Computed values

We ran PBEsol on NaCrO₂ in C2/m, #12 (under biaxial strain of -4.5% in the (001) plane, other dimensions fixed) and found that its hole effective mass mh* harmonically averaged over directions is 2.081 m_0, its maximum atom-resolved spin moment is 2.564 μ_B, its total energy per atom referenced to zero strain is 48.18 meV/atom and its average of the two in-plane principal stresses (tension taken as positive) is -18.24 GPa. We ran GFN1-xTB (tight binding) on ordered Ge₀.₁Si₀.₉ in Cm, #8 and found that its hole effective mass mh* harmonically averaged over directions is 0.282 m_0, its Hill shear modulus is 45.29 GPa, its Young's modulus (Voigt–Reuss–Hill average) is 114.9 GPa, its Poisson's ratio from the Hill-averaged bulk and shear moduli is 0.269 and its estimated Vickers hardness (empirical correlation) is 6.838 GPa. We ran PBEsol on NaBr₂F in P4/mmm, #123 and found that its hole effective mass mh* harmonically averaged over directions is 1.124 m_0. We ran PBE+D3(BJ) on CdZnSeTe in P3m1, #156 and found that its hole effective mass mh* harmonically averaged over directions is 0.195 m_0. We ran LDA on Sc3GaO6 in R3 (remark: doubtful) and found that its hole effective mass mh* harmonically averaged over directions is 3.528 m_0. When Mo4SSeTe6 in Pm (-0.5% uniaxial strain along [010]) is calculated with PBE+D3(BJ), the hole effective mass mh* harmonically averaged over directions is 1.410 m_0, the total energy per atom referenced to zero strain is 0.287 meV/atom and the σ (uniaxial, tension positive) is -0.726 GPa. When Ga3Al2P4As in Cm (+3% uniaxial strain along [001]) is calculated with GLLB-SC, the hole effective mass mh* harmonically averaged over directions is 0.294 m_0. We ran LDA on LiBr in Fm3̄m, #225 (same cell size and shape as LiCl) and found that its hole effective mass mh* harmonically averaged over directions is 0.745 m_0. When Pb₂ZrTiO₆ in Pmm2, #25 (biaxial ε∥ = -0.75%, (001) plane) is calculated with PBE (remark: doubtful), the hole effective mass mh* harmonically averaged over directions is 0.542 m_0. We ran rVV10 on PbTi2SiO8 in P3m1 (remark: doubtful) and found that its hole effective mass mh* harmonically averaged over directions is 4.702 m_0. We ran LDA on Ag₃Cu₃N₂ in P4̄m2, #115 (-0.75% uniaxial strain parallel to [110]) and found that its hole effective mass mh* harmonically averaged over directions is 0.254 m_0. We ran PBE on CaZrO₃ in P4mm, #99 (remark: doubtful) and found that its hole effective mass mh* harmonically averaged over directions is 1.662 m_0.